Within r2SCAN, the Ge(Y)–O(i) center in cubic Y2O3 (charge +1, on the Y site with 6 O at 2.25 to 2.33 Å) is found to have a Bader atomic charge at a single Y site (distance to defect centre: 4.1 Å) of 2.20 e.